compound	space group	method	Fermi-level density of states [per eV per atom]
NbWSeS₃	Pm, No. 6	r2SCAN+rVV10	0.38
hafnium zinc nitride (Hf₆Zn₆N)	Fd3̄m, No. 227	r2SCAN meta-GGA	0.80
ThPtGa intermetallic	P6̄2m, No. 189	r2SCAN meta-GGA	0.35
strontium gold arsenide (Sr₃Au₂As₄)	C2/m, No. 12	r2SCAN+rVV10	0.089
Ta6VAl	Pm-3	r2SCAN meta-GGA	0.93
VCrNi₁₄ intermetallic	P4/mmm, No. 123	r2SCAN meta-GGA	1.27
Sr₂CoCuSn₄ intermetallic	Amm2, No. 38	r2SCAN meta-GGA	0.40
zirconium cobalt arsenide (ZrCoAs₂)	P4/nmm, No. 129	r2SCAN meta-GGA	0.30